gas-phase reaction WO2Cl2 → WO2Cl + Cl / rev-vdW-DF2//PBE0-D3(BJ) / reaction enthalpy at 298 K 457.4 kJ/mol